- amorphous InGaZnO4 (cooled at 3 K/ps), O atom (bonded to 3 In at 2.05 to 2.20 Å), defect-free, quenched sample 3: r2SCAN with semicore states (remark: such values missed their lab check; a learned potential made the glass) ¹⁷O QCC (C_Q) 3.38 MHz